## amorphous HfAl2O5, reaction Al-O + HF → Al-F + H-O of one molecule with one Al-O bond, at one 1.88 Å bond picked for a low product, with the attacked Al bonded to 6 O, and the leaving O to 3 Al at angles of 89° and 120° to the bond
r2SCAN+rVV10 results
remark: a learned potential made the glass; the molecule falls apart with no barrier
calculated Γ–Γ gap of the periodic cell in the product configuration: 4.80 eV

## borophosphosilicate glass with a 3:2:14 molar ratio of boron to phosphorus to silicon (model composition Si$_{28}$B$_{6}$P$_{4}$O$_{75}$), reaction P-O + NH3 → P-NH2 + H-O of one molecule with one P-O bond, for cleavage of one typical 1.57 Å bond between the P under attack (bound to 4 O) and the departing O (bound to 1 P and 1 Si, bond angle 138°)
PBE0-D3(BJ) on r2SCAN+rVV10 geometries results
remark: the glass is a bond-switching model; the highest of 2 saddles; the H passes by way of another atom; a higher saddle may lie on the way
calculated electronic gap of the cell at k = 0 in the transition state (TS): 6.75 eV

## amorphous hydrogenated silicon carbide (a-SiC:H) containing 42 at.% hydrogen (Si$_{40}$C$_{44}$H$_{60}$ model), reaction Si-H + HCl → Si-Cl + H2 of one molecule with one Si-H bond, one typical 1.48 Å bond, first coordination shell of the target Si: 1 × H at 1.48 Å and 3 × C at 1.92, 1.93, 2.03 Å, leaving H 1-fold coordinated by Si
PBE0-D3(BJ) on r2SCAN+rVV10 geometries results
remark: the glass is a bond-switching model
calculated band gap E$_{g}$ at Γ of the pristine host (no molecule present): 4.47 eV
calculated supercell band gap at Γ with the unreacted molecule nearby: 4.47 eV
calculated electronic gap of the cell at k = 0 in the transition state (TS): 3.65 eV
calculated Γ–Γ gap of the periodic cell in the product configuration: 4.46 eV

## amorphous SiBCN with 8 at.% H (Si$_{28}$B$_{24}$N$_{54}$C$_{8}$H$_{10}$ model), reaction B-N + HF → B-F + H-N of one molecule with one B-N bond, at a representative 1.46 Å B–N bond, with the attacked B coordinated by 3 N, and the leaving N by 1 B and 2 Si at 81° and 83° to that bond
PBE0-D3(BJ) on r2SCAN+rVV10 geometries results
remark: the glass is a bond-switching model; this glass's gap and easiest reactions may be those of defects
calculated band gap E$_{g}$ at Γ of the pristine host (no molecule present): 4.09 eV
calculated supercell band gap at Γ with the unreacted molecule nearby: 4.10 eV
calculated Γ–Γ gap of the periodic cell in the product configuration: 4.46 eV

## HfO$_{2}$ (amorphous), reaction Hf-O + HF → Hf-F + H-O of one molecule with one Hf-O bond, at one 1.92 Å bond selected for low transition-state and product energies, attacked Hf coordinated by 7 O, leaving O by 2 Hf, Hf–O–Hf angle 113°
PBE0-D3(BJ) on r2SCAN+rVV10 geometries results
remark: a learned potential made the glass; the molecule falls apart with no barrier; the attacked bond doesn't fully break
calculated Γ–Γ gap of the periodic cell in the product configuration: 6.50 eV

## ZrSiO$_{4}$ (amorphous), reaction Si-O + H2O → Si-OH + H-O of one molecule with one Si-O bond, at a representative 1.67 Å Si–O bond, with the attacked Si coordinated by 4 O, and the leaving O by 1 Si and 2 Zr at 126° and 129° to that bond
PBE0-D3(BJ) on r2SCAN+rVV10 geometries results
remark: a learned potential made the glass
calculated band gap E$_{g}$ at Γ of the pristine host (no molecule present): 6.26 eV
calculated supercell band gap at Γ with the unreacted molecule nearby: 6.37 eV

## Si$_{2}$N$_{2}$O (amorphous), reaction Si-O + HCl → Si-Cl + H-O of one molecule with one Si-O bond, site selected as typical, Si–O distance 1.63 Å, first shell of 2 O and 2 N for the attacked Si and 2 Si for the leaving O, Si–O–Si = 135°
PBE0-D3(BJ) on r2SCAN+rVV10 geometries results
remark: a learned potential made the glass; the molecule splits at another bond first
calculated Γ–Γ gap of the periodic cell in the product configuration: 5.41 eV

## amorphous silicon oxycarbide with 9% C and no H (modelled as Si42C10O64), reaction Si-C + H2 → Si-H + H-C of one molecule with one Si-C bond, at one 1.98 Å bond picked for a low transition state and for a low product, with the attacked Si bonded to 3 O and 1 C, and the leaving C to 4 Si at angles of 108°, 108° and 120° to the bond
r2SCAN+rVV10 results
remark: the glass is a bond-switching model
calculated band gap E$_{g}$ at Γ of the pristine host (no molecule present): 5.06 eV
calculated supercell band gap at Γ with the unreacted molecule nearby: 5.08 eV
calculated electronic gap of the cell at k = 0 in the transition state (TS): 3.65 eV
calculated Γ–Γ gap of the periodic cell in the product configuration: 5.32 eV

## normal-density SiO$_{2}$ continuous random network generated by bond switching, reaction Si-O + H2O → Si-OH + H-O of one molecule with one Si-O bond, local geometry of one site selected for a low transition state: Si–O 1.62 Å, Si–O–Si 122°, 4 O nearest neighbours at the attacked Si, 2 Si at the leaving O
PBE0-D3(BJ) on r2SCAN+rVV10 geometries results
remark: the glass is a bond-switching model; the attacked bond doesn't fully break
calculated electronic gap of the cell at k = 0 in the transition state (TS): 8.06 eV
calculated Γ–Γ gap of the periodic cell in the product configuration: 7.68 eV

## CH$_{2}$-bridged OSG (SiCOH) with CH$_{2}$ at 25% of the bridging sites (modeled as Si$_{32}$C$_{16}$O$_{48}$H$_{32}$), reaction Si-O + HF → Si-F + H-O of one molecule with one Si-O bond, at a typical Si–O–Si linkage of 144°, breaking bond 1.63 Å, target Si bonded to 4 O, leaving O to 2 Si
PBE0-D3(BJ) on r2SCAN+rVV10 geometries results
remark: the glass is a bond-switching model
calculated band gap E$_{g}$ at Γ of the pristine host (no molecule present): 7.01 eV
calculated supercell band gap at Γ with the unreacted molecule nearby: 7.06 eV
calculated Γ–Γ gap of the periodic cell in the product configuration: 7.07 eV

## amorphous Si3N4, reaction Si-N + NH3 → Si-NH2 + H-N of one molecule with one Si-N bond, at one 1.84 Å bond picked as typical, with the attacked Si bonded to 4 N, and the leaving N to 3 Si at angles of 102° and 118° to the bond
PBE0-D3(BJ) on r2SCAN+rVV10 geometries results
remark: a learned potential made the glass
calculated band gap E$_{g}$ at Γ of the pristine host (no molecule present): 5.20 eV
calculated Γ–Γ gap of the periodic cell in the product configuration: 4.99 eV

## amorphous SiOCN with 11 at.% H (Si$_{40}$O$_{40}$N$_{18}$C$_{10}$H$_{14}$ model), reaction Si-C + H2O → Si-OH + H-C of one molecule with one Si-C bond, one typical site, d(Si–C) = 1.88 Å, ∠Si–C–X = 106°, 106° and 129° to this bond, attacked Si coordination 2 O + 1 N + 1 C, leaving C coordination 2 H + 2 Si
PBE0-D3(BJ) on r2SCAN+rVV10 geometries results
remark: the glass is a bond-switching model
calculated band gap E$_{g}$ at Γ of the pristine host (no molecule present): 6.04 eV
calculated supercell band gap at Γ with the unreacted molecule nearby: 6.08 eV
calculated electronic gap of the cell at k = 0 in the transition state (TS): 6.02 eV
calculated Γ–Γ gap of the periodic cell in the product configuration: 6.07 eV

## Y$_{2}$O$_{3}$ (amorphous), reaction Y-O + HF → Y-F + H-O of one molecule with one Y-O bond, single 2.32 Å bond picked for low TS energy, attacked Y 6-fold coordinated by O, leaving O 3-fold coordinated by Y with its other bonds at 96° and 131° to this one
PBE0-D3(BJ) on r2SCAN+rVV10 geometries results
remark: a learned potential made the glass
calculated band gap E$_{g}$ at Γ of the pristine host (no molecule present): 5.98 eV

## a-SiCN:H with 39 at.% H (modeled as Si$_{36}$N$_{22}$C$_{28}$H$_{54}$), reaction Si-N + HBr → Si-Br + H-N of one molecule with one Si-N bond, one scissile bond (1.76 Å, chosen for a low TS), attacked Si center bonded to 1 H, 1 N and 2 C, leaving-group N to 3 Si at 112° and 128° to the scissile bond
PBE0-D3(BJ) on r2SCAN+rVV10 geometries results
remark: the glass is a bond-switching model; a higher saddle may lie on the way
calculated electronic gap of the cell at k = 0 in the transition state (TS): 5.18 eV

## Hf$_{2}$Si$_{2}$O$_{5}$N$_{2}$ (amorphous), reaction Si-N + NH3 → Si-NH2 + H-N of one molecule with one Si-N bond, one site selected as typical, initial bond length 1.69 Å, attacked Si linked to 2 O and 2 N, leaving-group N to 3 Si at 120° and 151° to the bond being broken
r2SCAN+rVV10 results
remark: a learned potential made the glass; the attacked bond doesn't fully break
calculated electronic gap of the cell at k = 0 in the transition state (TS): 2.67 eV
calculated Γ–Γ gap of the periodic cell in the product configuration: 3.18 eV

## Zn$_{2}$SiO$_{4}$ (amorphous), reaction Si-O + HF → Si-F + H-O of one molecule with one Si-O bond, one reaction site chosen for a low transition state: 1.64 Å bond, attacked Si 4-fold coordinated by O, leaving O linked to 1 Si and 2 Zn, making angles of 108° and 125° with the bond
PBE0-D3(BJ) on r2SCAN+rVV10 geometries results
remark: a learned potential made the glass; the molecule is no longer intact at the start
calculated supercell band gap at Γ with the unreacted molecule nearby: 4.83 eV